With DFT-r2SCAN, we obtain for Tc2Co (space group Cmcm) a maximum atomic magnetic moment μ_max of 1.48 Bohr magnetons, a net magnetization of 0.00 T, a magnitude of the spin polarization at the Fermi level of 0.00 % and an energy advantage of parallel spin alignment over the best alternative arrangement of -9 meV per magnetic atom.
With r²SCAN+U, we obtain for wolframite-type magnesium tungsten oxide an a-axis lattice thermal conductivity κ_lat at 300 K (r2SCAN+U, phonon BTE) of 7.21 W m-1 K-1, a b-axis κ_L at 300 K from the phonon BTE with r2SCAN+U of 5.56 W m-1 K-1, a κ_L along c at 300 K (r2SCAN+U, phonon BTE) of 10.46 W m-1 K-1, a largest principal value of the r2SCAN+U BTE lattice thermal conductivity tensor at 300 K of 10.55 W m-1 K-1, a mean free path at which the normalized cumulative κ_ph reaches 0.5 at 300 K in r²SCAN+U BTE calculations of 31.5 nm and a directionally averaged isotopically pure lattice thermal conductivity κ_lat at 300 K from the Boltzmann transport equation with r²SCAN+U of 7.82 W m-1 K-1.
With DFT-r2SCAN, we obtain for the (103) surface of ErNi2P2 (space group I4/mmm) (no spin) a surface energy per unit area of 1.12 J m-2.
With linear response in r²SCAN, we obtain for YNiC2 (space group Amm2, no. 38) an EPC constant λ of 0.52.
With Boltzmann equation in r²SCAN, with K's mass set to 85.5, we obtain for perovskite potassium trifluorozincate (space group Pm-3m, no. 221) (temperature: 300, mass of: K, mass: 85.5) a relative coherence contribution to the lattice thermal conductivity at 300 K (BTE, r2SCAN, one element's mass changed) of 13.75 %, a relative weight of four-phonon processes in the scattering of heat-conducting phonons at 300 K after changing the mass of one atomic species (r2SCAN Boltzmann transport) of 21.4 %, a phonon MFP at 50% κ_L accumulation at 300 K from the r2SCAN BTE with the atomic mass of one element modified of 2.1 nm, a lattice thermal conductivity along the a axis at 300 K from the Boltzmann transport equation in r2SCAN with the atomic mass of one element changed of 2.74 W m-1 K-1, a b-axis lattice thermal conductivity at 300 K (BTE, r2SCAN) with the atomic mass of one element changed of 2.74 W m-1 K-1 and a lattice thermal conductivity along the c axis at 300 K (BTE, r2SCAN, one element's mass modified) of 2.74 W m-1 K-1.
Calculations on the (20-1) surface of Hg8In (space group C2/m) with r²SCAN+rVV10 yield an E_vac − E_F of 4.24 eV.
Calculations on Hg5Pb (space group Pmmn, no. 59) with DFT-PBEsol yield a net spin moment of 0.00 μ_B/atom.
With PBEsol, from the optical spectrum, we obtain for Sr2Rh12Sn7 (space group P-6, no. 174) (wavelength: 633, thickness: 10) a plasma frequency of the conduction electrons of 1.81 eV.
With Boltzmann equation in r²SCAN, we obtain for CsScMo2O8 (space group P-3m1) a r2SCAN Boltzmann-equation mean phonon linewidth relative to frequency at 300 K of 19.13 %.
With HSE06+D3, we obtain for potassium metaantimonate (space group R-3, no. 148) a calculated E_g (direct) of 5.13 eV, a calculated E_g (with SOC) of 4.91 eV, a density of 4.66 g/cm^3 and an E_hull (compound itself excluded from the hull) of 6 meV atom⁻¹.
With DFT-r2SCAN, we obtain for MgBe2Te3 (space group Cmc21, no. 36) a modulus of elasticity in shear of 27 GPa and a modulus of elasticity of 69 GPa.
Calculations on the (100) face of Sc4PdZn3 (space group Im-3m, no. 229) with DFT-r2SCAN yield a surface energy per unit area of 1.64 J m-2.
Calculations on Al2GeTe (space group I-42d, no. 122) with DFT-r2SCAN yield an electron-phonon coupling strength calculated with r2SCAN at a hole concentration of 0.1 per atom of 0.61, a logarithmic average phonon frequency ω_log at 0.1 holes per atom in r2SCAN of 13.3 meV, a r2SCAN-based critical temperature for superconductivity in anisotropic theory under p-type doping of 0.1 holes per atom of 3.0 K and a superconducting T_c at 0.1 holes/atom (r2SCAN) of 3.0 K.
Calculations on Cu2In2Te3S (space group C2) with Boltzmann equation in r²SCAN+rVV10 yield a relative coherence contribution to the lattice thermal conductivity at 300 K (dispersion-corrected r2SCAN) of 1.27 %, a ratio of maximum to minimum directional lattice thermal conductivity at 300 K from the Boltzmann transport equation with the r2SCAN functional of 1.08, a lowest directional κ_L at 300 K (r2SCAN, phonon BTE) of 5.40 W m-1 K-1, a r2SCAN+vdW average phonon linewidth-to-frequency ratio at 300 K of 1.6 % and a lattice thermal conductivity (κ_xx + κ_yy + κ_zz)/3 at 300 K (r2SCAN, BTE) of 5.61 W m-1 K-1.
With r²SCAN+rVV10, we obtain for KAuSe2 (space group P4/mbm) a net spin moment of 0.00 μ_B/atom.
Calculations on MgTi4Co5 (space group P4/mmm) with DFT-r2SCAN yield a modulus of elasticity in shear of 86 GPa and a modulus of elasticity of 212 GPa.